Formula  Symmetry  Case  Functional  Phonon-limited resistivity at 300 K [μΩ cm]  observed
zirconium monocarbide  Fm$\bar{3}$m  on the lattice of TiC  r2SCAN  5.6  unstrained ZrC (cubic (A1), Fm-3m): resistivity 42 μΩ cm